Relaxed structures from a DFT study of a neutral Pb atom on Si's site in clean Si(111)-2×2 with adatoms

They can include metastable forms and reference structures, such as a clean host or a free molecule. Learned potentials proposed many of the starting structures, and made any amorphous part.

A slab (H12PbSi122), relaxed in r2SCAN+rVV10 with the first 36 atoms held:
135
Lattice="13.3149 0 0 6.6575 11.5311 0 0 0 27.5" pbc="T T F"
H 4.438 0 6
H 11.096 0 6
H 1.11 1.922 6
H 7.767 1.922 6
H 4.438 3.844 6
H 11.096 3.844 6
H 7.767 5.766 6
H 14.425 5.766 6
H 4.438 7.687 6
H 11.096 7.687 6
H 7.767 9.609 6
H 14.425 9.609 6
Si 4.438 0 7.49
Si 11.096 0 7.49
Si 1.11 1.922 7.49
Si 7.767 1.922 7.49
Si 4.438 3.844 7.49
Si 11.096 3.844 7.49
Si 7.767 5.766 7.49
Si 14.425 5.766 7.49
Si 4.438 7.687 7.49
Si 11.096 7.687 7.49
Si 7.767 9.609 7.49
Si 14.425 9.609 7.49
Si 0 0 8.275
Si 6.657 0 8.275
Si 3.329 1.922 8.275
Si 9.986 1.922 8.275
Si 6.658 3.844 8.275
Si 13.315 3.844 8.275
Si 3.329 5.766 8.275
Si 9.986 5.766 8.275
Si 6.657 7.687 8.275
Si 13.315 7.687 8.275
Si 9.986 9.609 8.275
Si 16.644 9.609 8.275
Si 0.005 0.01 10.627
Si 3.322 1.921 10.626
Si 9.998 1.901 10.619
Si 13.325 3.836 10.626
Si 6.638 3.852 10.607
Si 3.331 5.767 10.64
Si 9.989 5.786 10.607
Si 6.658 7.686 10.626
Si 13.319 7.693 10.626
Si 9.984 9.609 10.64
Si 16.632 9.61 10.627
Si 13.316 11.519 10.626
Si 8.877 3.844 11.257
Si 2.218 0.002 11.437
Si 5.549 1.915 11.377
Si 12.213 1.927 11.439
Si 2.223 3.842 11.437
Si 5.551 5.773 11.44
Si 12.21 5.761 11.377
Si 8.868 7.688 11.44
Si 15.533 7.689 11.437
Si 12.204 9.605 11.437
Si 18.86 9.614 11.374
Si 15.526 11.527 11.439
Si 5.501 1.893 13.713
Si 12.254 5.791 13.713
Si 18.858 9.618 13.708
Si 2.214 0.007 13.804
Si 12.261 1.901 13.808
Si 2.222 3.837 13.803
Pb 8.871 3.853 13.838
Si 5.513 5.798 13.809
Si 8.865 7.734 13.809
Si 15.53 7.695 13.804
Si 12.21 9.603 13.803
Si 15.524 11.472 13.808
Si 4.43 0.003 14.555
Si 7.626 1.74 14.631
Si 1.143 1.915 14.635
Si 4.458 3.818 14.553
Si 11.324 3.875 14.631
Si 14.426 5.774 14.555
Si 11.108 7.657 14.553
Si 17.746 7.742 14.553
Si 7.724 9.643 14.553
Si 14.414 9.577 14.635
Si 17.766 11.509 14.554
Si 7.661 5.949 14.718
Si 4.478 0.065 16.915
Si 4.473 3.776 16.909
Si 14.348 5.764 16.915
Si 11.137 7.623 16.909
Si 17.789 7.763 16.913
Si 7.683 9.616 16.913
Si 17.793 11.462 16.911
Si 1.113 1.924 17.015
Si 7.671 1.892 16.959
Si 11.169 3.912 16.959
Si 14.421 9.607 17.015
Si 7.746 5.802 17.062
Si 9.986 1.922 17.327
Si 3.331 5.769 17.339
Si 9.982 9.609 17.339
Si 13.317 0.01 17.829
Si 3.325 1.92 17.829
Si 6.652 3.851 17.825
Si 9.982 5.774 17.825
Si 13.319 7.69 17.829
Si 16.634 9.613 17.829
Si 13.341 3.84 17.867
Si 6.644 7.711 17.867
Si 13.305 11.507 17.867
Si 9.983 1.929 19.606
Si 16.639 5.776 19.617
Si 9.98 9.619 19.617
Si 3.475 1.928 20.233
Si 6.577 3.725 20.227
Si 10.129 5.776 20.228
Si 13.237 7.564 20.233
Si 16.789 9.619 20.234
Si 19.892 11.411 20.234
Si 6.575 0.12 20.26
Si 13.252 3.976 20.26
Si 6.57 7.84 20.26
Si 8.927 0.101 20.744
Si 12.093 1.929 20.744
Si 8.928 3.756 20.729
Si 5.436 5.778 20.746
Si 15.586 7.6 20.741
Si 8.922 7.791 20.746
Si 8.926 11.442 20.741
Si 2.282 3.946 20.758
Si 12.085 9.606 20.758
Si 5.544 1.932 21.355
Si 12.198 5.774 21.355
Si 18.849 9.634 21.377
Si 9.981 1.93 22.013
Si 3.336 5.775 22.024
Si 9.974 9.608 22.024

A slab (H12PbSi122), relaxed in r2SCAN+rVV10 with the first 36 atoms held:
135
Lattice="13.3149 0 0 6.6575 11.5311 0 0 0 27.5" pbc="T T F"
H 4.438 0 6
H 11.096 0 6
H 1.11 1.922 6
H 7.767 1.922 6
H 4.438 3.844 6
H 11.096 3.844 6
H 7.767 5.766 6
H 14.425 5.766 6
H 4.438 7.687 6
H 11.096 7.687 6
H 7.767 9.609 6
H 14.425 9.609 6
Si 4.438 0 7.49
Si 11.096 0 7.49
Si 1.11 1.922 7.49
Si 7.767 1.922 7.49
Si 4.438 3.844 7.49
Si 11.096 3.844 7.49
Si 7.767 5.766 7.49
Si 14.425 5.766 7.49
Si 4.438 7.687 7.49
Si 11.096 7.687 7.49
Si 7.767 9.609 7.49
Si 14.425 9.609 7.49
Si 0 0 8.275
Si 6.657 0 8.275
Si 3.329 1.922 8.275
Si 9.986 1.922 8.275
Si 6.658 3.844 8.275
Si 13.315 3.844 8.275
Si 3.329 5.766 8.275
Si 9.986 5.766 8.275
Si 6.657 7.687 8.275
Si 13.315 7.687 8.275
Si 9.986 9.609 8.275
Si 16.644 9.609 8.275
Si 0.007 0.006 10.627
Si 3.292 1.922 10.607
Si 9.992 1.922 10.639
Si 13.321 3.838 10.627
Si 6.675 3.875 10.607
Si 9.977 5.763 10.627
Si 16.64 5.771 10.639
Si 6.659 7.679 10.627
Si 13.317 7.697 10.627
Si 9.983 9.604 10.639
Si 16.635 9.612 10.627
Si 13.333 11.5 10.606
Si 5.548 1.922 11.167
Si 8.882 0.004 11.443
Si 12.213 1.922 11.438
Si 8.882 3.84 11.443
Si 15.535 3.85 11.443
Si 5.542 5.768 11.443
Si 12.205 5.766 11.373
Si 8.873 7.681 11.438
Si 15.53 7.694 11.438
Si 5.548 9.609 11.373
Si 12.199 9.607 11.443
Si 8.878 11.525 11.443
Pb 5.548 1.922 13.71
Si 12.206 5.766 13.707
Si 5.548 9.609 13.707
Si 12.221 1.922 13.805
Si 8.92 3.872 13.813
Si 15.488 3.868 13.813
Si 5.55 5.817 13.813
Si 8.869 7.674 13.805
Si 15.526 7.701 13.805
Si 12.208 9.558 13.813
Si 8.831 11.508 13.813
Si 15.577 11.503 13.813
Si 1.114 1.922 14.636
Si 7.935 1.922 14.637
Si 11.145 3.879 14.555
Si 4.355 3.989 14.637
Si 7.765 5.762 14.636
Si 14.369 5.791 14.555
Si 11.102 7.627 14.555
Si 17.759 7.748 14.555
Si 7.712 9.584 14.555
Si 14.422 9.613 14.636
Si 11.012 11.386 14.637
Si 17.803 11.495 14.555
Si 11.141 3.916 16.915
Si 14.339 5.77 16.915
Si 11.135 7.612 16.914
Si 17.792 7.763 16.915
Si 7.682 9.607 16.915
Si 17.799 11.459 16.914
Si 4.461 0.041 16.967
Si 7.72 1.923 16.967
Si 14.419 1.923 17.012
Si 4.461 3.804 16.966
Si 7.769 5.771 17.012
Si 14.427 9.606 17.012
Si 10.012 1.922 17.37
Si 16.631 5.788 17.37
Si 9.973 9.587 17.37
Si 0.004 0.004 17.833
Si 3.313 1.922 17.836
Si 13.319 3.841 17.834
Si 6.665 3.857 17.836
Si 9.98 5.764 17.833
Si 6.657 7.683 17.833
Si 13.315 7.694 17.833
Si 16.638 9.612 17.833
Si 13.322 11.519 17.837
Si 9.991 1.927 19.643
Si 16.637 5.778 19.643
Si 9.98 9.608 19.643
Si 6.586 0.124 20.243
Si 3.469 1.926 20.242
Si 6.584 3.724 20.242
Si 13.243 3.973 20.238
Si 10.131 5.768 20.237
Si 13.238 7.565 20.237
Si 6.582 7.815 20.238
Si 16.788 9.615 20.237
Si 19.899 11.407 20.237
Si 8.936 0.101 20.755
Si 12.104 1.924 20.768
Si 8.935 3.75 20.755
Si 15.588 3.947 20.755
Si 5.432 5.771 20.755
Si 15.582 7.605 20.768
Si 8.926 7.777 20.768
Si 12.089 9.608 20.755
Si 8.929 11.434 20.755
Si 5.547 1.924 21.348
Si 12.204 5.768 21.352
Si 18.862 9.611 21.352
Si 9.999 1.924 22.048
Si 16.635 5.781 22.048
Si 9.978 9.599 22.048
